formula  symmetry  case  theory  remark  surface energy γ [J/m²]
tetragonal Au8Sn (001)  I4/mmm, No. 139  4.1 Å thin film  HSE12  doubtful: it includes the strain energy of another functional's geometry  0.9